the RPA on the volume (on r2SCAN's orbitals) predicts that Cu₆I₅Br (Cm) has a volume by the RPA of 26.85 Å³ per atom.

the RPA on the volume (on r2SCAN's orbitals) predicts that CrB-type ThPt has a volume by the RPA of 24.48 Å³ per atom.